DFT results

When the reaction H2Se(g) → SeH* + H* (dissociative adsorption; SeH goes to the Ge adatom and H to the Ge rest atom) at an adatom and the nearest rest atom (bare Ge and bare Ge) on clean Ge(111)-(2×2) with adatoms (1.66 nm² surface cell) is calculated with transition-state theory on rev-vdW-DF2//r²SCAN+rVV10 (remark: r2SCAN+rVV10 missed its lab check on barriers), the log10 of the rate in s⁻¹ per unoccupied site for gas-phase reactant at 1 Torr crossing the barrier at 300 °C is 3.5, the log10 of the rate in s⁻¹ per unoccupied site for gas-phase reactant at 1 Torr crossing the barrier at 400 °C is 3.2, the log10 of the rate in s⁻¹ per unoccupied site for gas-phase reactant at 1 Torr crossing the barrier at 500 °C is 3.1, the log k (base 10, s⁻¹) referenced to the adsorbed state, T = 300 °C is 10.5, the log k (base 10, s⁻¹) referenced to the adsorbed state, T = 400 °C is 10.5 and the log k (base 10, s⁻¹) referenced to the adsorbed state, T = 500 °C is 10.5.

When the reaction Ge-O-H* + GaMe3 → Ge-O-GaMe2* + CH4 (next cycle's ligand exchange; following O-H* + GeCl4 → O-GeCl3* + HCl and then O-GeCl3* + H2O → O-GeCl2(OH)* + HCl and then O-GeCl2(OH)* + H2O → O-GeCl(OH)2* + HCl and then O-GeCl(OH)2* + H2O → O-Ge(OH)3* + HCl; the grafted Ge is bonded to one O of the surface) on α-cristobalite SiO2(101) with 4.9 single silanols per nm² (1.63 nm² cell) is calculated with transition-state theory on r²SCAN+rVV10 (remark: this method missed its lab check on barriers), the log10 of the gas-surface reaction rate per available site (s⁻¹) at a reactant partial pressure of 1 Torr and 100 °C is 2.0, the log10 of the gas-surface reaction rate per available site (s⁻¹) at a reactant partial pressure of 1 Torr and 200 °C is 1.5, the log10 of the gas-surface reaction rate per available site (s⁻¹) at a reactant partial pressure of 1 Torr and 300 °C is 1.3, the log10 of the gas-surface reaction rate per available site (s⁻¹) at a reactant partial pressure of 1 Torr and 400 °C is 1.1, the decadic logarithm of the unimolecular rate constant (s⁻¹) for reaction of the adsorbed complex at 100 °C is 4.0 and the decadic logarithm of the unimolecular rate constant (s⁻¹) for reaction of the adsorbed complex at 200 °C is 5.8.